an O vacancy with added N near the interface of amorphous SiO2 on amorphous InGaZnO4 (model 2), 1.8 Å into the amorphous SiO2 from interface 2 by r2SCAN (remark: one site in one model; the same calculation in HSE06 missed its lab check) -> ε(+2/+1) − E_VBM, a-InGaZnO₄ 0.29 eV, ε(+1/0) − E_VBM, a-InGaZnO₄ 0.61 eV, ε(0/-1) − E_VBM, a-InGaZnO₄ 1.36 eV
O interstitial near the amorphous Al₂O₃/amorphous InGaZnO₄ interface, depth of 2.3 Å in amorphous InGaZnO₄ from interface 1, 2 O neighbor(s) in charge state +2, 2 Ga and 1 Zn neighbor(s) in charge state -2 by HSE06 (remark: one site in one model; a metastable level; the glass itself may hold the carrier; the defect moves or rebonds away from this site; not converged with the cell's size; this method missed its lab check) -> ε(0/-1) − E_VBM, a-InGaZnO₄ 1.93 eV, conduction band minimum of amorphous InGaZnO₄ minus the (0/-1) charge transition level 0.69 eV, ε(0/-1) − E_VBM, a-Al₂O₃ 1.52 eV, conduction band minimum of amorphous Al₂O₃ minus the (0/-1) charge transition level 3.92 eV